Calculated properties

formula; symmetry; theory; remark; result
Ta5NbC6; P-3m1, trigonal; WC; doubtful: it includes the strain energy of another functional's geometry; formation energy -0.66 eV/atom
TlGaSeTe; P3m1, trigonal; PBE0; -; theoretical band gap 0.38 eV